Computed values

Compound	Space group	System	Theory	Remark	Result
hydrogen-terminated InN(0001) surface	-	reaction AlCl3(g) + H* → AlCl2* + HCl(g) (exchange with a surface group; the molecule's Cl atom bonds to the surface group's H atom, and the rest of the molecule stays on the surface) at a surface In atom, θ_H = 0.75 ML, cell area 1.30 nm²	r2SCAN+rVV10	-	zero-point correction to the activation barrier (from the adsorbed state) -0.07 eV; zero-point correction to the transition-state energy (relative to the separated reactants) -0.02 eV; zero-point correction to the adsorption energy before reaction 0.05 eV; zero-point correction to the reaction energy (from the separated reactants to the separated products) 0.01 eV
C	Fd-3m, #227	substitutional platinum atom, M_tot = 0 μ_B at q = 0, M_tot = 1 μ_B at q = -1, metastable state at q = -1	r2SCAN meta-GGA	the spin is unsure	mass-weighted displacement ΔQ between the charge states (0/-1) 0.92 amu^½ Å; largest displacement of an atom between the charge states (0/-1) 0.07 Å
amorphous In-Ga-Zn oxide (In:Ga:Zn = 3:1:1)	-	O atom (bonded to 3 In and 1 Ga at 1.94 to 2.41 Å), defect-free, quenched sample 8	r2SCAN with semicore states	such values missed their lab check; a learned potential made the glass; the sign means little, as η is near 1	quadrupole coupling C_Q of ¹⁷O 1.77 MHz
gaseous Cr(CO)5(NCMe)	-	name: (acetonitrile)pentacarbonylchromium	ωB97M-V//ωB97X-D3(BJ)	-	change in the cation's energy on relaxing from the neutral's geometry -0.39 eV
gas-phase ligand exchange PtH(MeCp)(CH3)2 + SiH4 → PtH2(MeCp)(CH3) + SiH3CH3	-	-	PBE0-D3(BJ)//ωB97X-D3(BJ)	not checked against measurements	reaction enthalpy at 298 K -62.9 kJ/mol
bare GaN (10-10) substrate	-	surface N atom (bonded to 3 Ga, and to Si of the adsorbate; level with the adsorbate-free surface's top heavy atom) beside reacted SiH4 (split into SiH3 (on N) and H (on Ga)), surface coverage 1.01 nm⁻²	PBEsol ΔSCF on r2SCAN+rVV10 geometries	its lab check passed, but had no case like this; other products may be lower	core-level N 1s binding energy (from the vacuum level of the adsorbate-free surface, calibrated to one measured line) 402.63 eV; core-level N 1s binding-energy shift (relative to the substrate's own line) 0.55 eV
SrF2	Fm-3m, #225	fluorite phase, (001)[100] shear deformation with the remaining strain components free to relax	RPBE	-	true shear stress (at 1.4% shear strain) 0.33 GPa; true shear stress (at 3.5% shear strain) 0.81 GPa; true shear stress (at 7% shear strain) 1.62 GPa; true shear stress (at 10.5% shear strain) 2.41 GPa; true shear stress (at 14% shear strain) 3.18 GPa; true shear stress (at 17.5% shear strain) 3.91 GPa
hydroxylated ZnO(10-10) surface of wurtzite with 3.0 terminal OH, 3.0 bridging OH and 3.0 H2O molecules per nm²	-	C atom (in C9H24HfN3; bonded to 2 H, N and C; one of 3 alike) of the adsorbed product of the step O-H* + Hf(NEtMe)4 → O-Hf(NEtMe)3* + HNEtMe, surface coverage 0.75 nm⁻²	r2SCAN ΔSCF on r2SCAN+rVV10 geometries	not checked against measurements; the product may have lower forms	core-level C 1s binding-energy shift (relative to C bonded to 2 H, N and C in gaseous Hf(NEtMe)4) -0.75 eV; initial-state part of the C 1s shift (relative to C bonded to 2 H, N and C in gaseous Hf(NEtMe)4) 0.02 eV; final-state (screening) part of the C 1s shift (relative to C bonded to 2 H, N and C in gaseous Hf(NEtMe)4) -0.77 eV
reaction MoO2Br2* + Si* → MoO2Br* + SiBr* on Si-terminated Mo5Si3(110)	-	-	RPBE//rev-vdW-DF2	this method puts whole depositions too far uphill	reaction energy (each species adsorbed separately) -0.74 eV
gas-phase protolysis Ti(N(CH3)2)2Cl2 + HCOOH → Ti(N(CH3)2)2(HCOO)Cl + HCl	-	-	ωB97X-D3(BJ)	-	Ti-Cl distance (reacting bond in the first reactant) 2.23 Å; Ti-Cl Mayer bond order (reacting bond in the first reactant) 1.03; Hirshfeld charge on the Ti in the first reactant 0.45 e; H-O distance (reacting bond in the second reactant) 0.97 Å; H-O Mayer bond order (reacting bond in the second reactant) 0.95
bare bixbyite In2O3(111)	-	etch step SOCl2(g) → Cl (on 2 In) + SOCl (on 1 In and 1 O), with the surface's In-O parted (SOCl2 breaking its S-Cl bond), 1.78 nm² cell	HSE06-D3(BJ)//r2SCAN+rVV10	not checked against measurements	activation barrier (from the adsorbed state) 0.30 eV; transition-state energy (relative to the separated reactants) -0.72 eV; reverse barrier 2.35 eV
SiHBr* → SiBr* + H* on Si-terminated ZrSi2(021) (c < a < b)	-	-	rev-vdW-DF2	not checked against measurements	reaction energy (each species adsorbed separately) -0.63 eV
monoclinic HfO2	P21/c, #14	lanthanum at the hafnium position paired with tungsten at the hafnium position, charge 0, spin 1/2, about C1 symmetry, nucleus: Hf with 7 O at 2.04 to 2.22 Å, 3.38 Å from the atom with the most spin	HSE06 hybrid DFT	-	net spin on the atom (in its Voronoi cell) 0.006 electrons; net s spin on the atom (in its PAW sphere) 0.001 electrons; net d spin on the atom (in its PAW sphere) 0.005 electrons
transition state for the gas-phase abstraction reaction Ta(CH3O)5 + CH3 → Ta(CH3O)4(HCHO) + CH4	-	doublet PES	ωB97X-D3(BJ)	-	C-H distance (breaking bond) 1.30 Å; C-H Mayer bond order (breaking bond) 0.59; C-H distance (forming bond) 1.42 Å; C-H Mayer bond order (forming bond) 0.47
substitutional carbon (C_O) with additional hydrogen near the a-HfO2/a-InGaZnO4 heterointerface	-	d_int = 3.7 Å (in a-InGaZnO4, from interface #2)	r2SCAN meta-GGA	one site in one model; shallow levels aren't counted; the passivant doesn't stay bonded at the defect; includes a wider rearrangement of the stack; its depth differs with its charge	stable charge across the gap of amorphous InGaZnO4 7 e
pristine NiSi(010) in the Pnma setting with b as the smallest lattice parameter	-	surface Si atom (bonded to 4 Ni and Si, and to Cl of the adsorbate; level with the adsorbate-free surface's top heavy atom) beside intact adsorbed AlMeCl2, surface coverage 0.89 nm⁻²	r2SCAN on r2SCAN+rVV10 geometries	the thin slab distorts; the surface is metastable, as it has a lower form; at best metastable, as a reacted form is lower	Bader charge of Si (ground state) 0.65 e; Bader charge of Si (with the core hole, counting its charge) -0.12 e
gas-phase ligand exchange Ta((CH3)3CN)(N(CH3)2)3 + SiH2I2 → Ta((CH3)3CN)(N(CH3)2)2I + SiH2IN(CH3)2	-	-	PW6B95-D3(BJ)//ωB97X-D3(BJ)	not checked against measurements; a far lower saddle may exist	transition-state enthalpy at 298 K (relative to the separated reactants, singlet path, step 2 of 2) -31.0 kJ/mol
the gas-phase abstraction W((CH3)3CN)2(N(CH3)2)2 + CH3 → W(CH3C(CH2)(CH3)N)((CH3)3CN)(N(CH3)2)2 + CH4	-	-	r2SCAN-D4//ωB97X-D3(BJ)	the same calculation in ωB97M-V missed its lab check on transition metals' reaction enthalpies	reaction enthalpy at 298 K -12.1 kJ/mol
HfF4(100)	-	ligand transfer F* + In(CH3)3 → CH3* + InF(CH3)2, which hands CH3 to a top Hf atom (originally bonded to 6 F), surface area of 1.52 nm² per cell	HSE06-D3(BJ)//r2SCAN+rVV10	not checked against measurements	adsorption energy before reaction (negative if bound) -0.93 eV; reaction energy (from the separated reactants to the separated products) 0.97 eV; reaction energy (from the separated reactants to the adsorbed products, before desorption) -0.94 eV; desorption energy of the gaseous product 1.91 eV
O2 on α-quartz SiO2(10-10) bearing 7.6 vicinal silanols per nm²	-	adsorbed without dissociation, 0.76/nm²	ωB97M-V//r2SCAN+rVV10	the same calculation in r2SCAN+rVV10 missed its lab check	adsorption energy (negative if bound) -0.13 eV
InGaZnO4 (R3m) containing 1.4×10²¹ cm⁻³ of I_O defects (2.78% of O sites)	-	layered crystal, Ga and Zn never sharing a layer, neutral dopant supercell, site bonded to 1 Ga and 3 Zn, cell not relaxed after doping (undoped r2SCAN lattice), no spin-orbit	r2SCAN meta-GGA	the same calculation in HSE06 missed its lab check	rise of the absorption edge (undoped host with as many electrons in rigid bands) 1.350 eV; optical effective mass (undoped host with as many electrons in rigid bands) 0.467 m_e; unscreened plasma energy (undoped host with as many electrons in rigid bands) 2.01 eV
encounter complex in the gas-phase protolytic reaction of InF3 with PH3 yielding In(PH2)F2 and HF	-	in the singlet electronic state	PBE0-D3(BJ)//ωB97X-D3(BJ)	not checked against measurements	enthalpy at 298 K relative to the separated reactants -86.5 kJ/mol
InAl3P4	P-43m, #215	interstitial titanium atom, ordered alloy	r2SCAN meta-GGA	the spin is unsure; a lower state may be missing	local moment on the Ti atom (charge +1, in its PAW sphere) 1.81 μB
corundum (Al2O3)	-	interstitial tungsten atom, M_tot = 1 μ_B at q = +3, M_tot = 2 μ_B at q = +2, metastable state at q = +3	HISS	one charge is never the lowest (negative U); the same atoms are lower as another defect; such barriers missed their lab check, and real ones can be far lower	Marcus capture barrier (hole capture at charge +2) 1.42 eV